Simulation summary

[MACE-MPA-0 (machine-learned potential)] monoclinic Ru-Ni-Al compound RuNi4Al5 [C2/m, monoclinic], (100) facet, 11.8 Å thick film: surface energy = 1.98 J/m²
[mBEEF] tetragonal V-Sn compound V2Sn [I4/mmm, tetragonal], (100) facet, 8.1 Å thick film: work function = 3.90 eV
[MS1] monoclinic In6NAs5 [Cm, monoclinic], V_As^0 (site 2 of 3), 36-atom supercell, referenced to the pure elements (remark: doubtful: it includes the strain energy of another functional's geometry): defect formation energy = 1.88 eV
[hybrid DFT (HSE06)] tetragonal molybdenum digermanide, Pb_Ge, 1-in-18 replacement (remark: doubtful: it includes the strain energy of another functional's geometry): substitution energy = 2.21 eV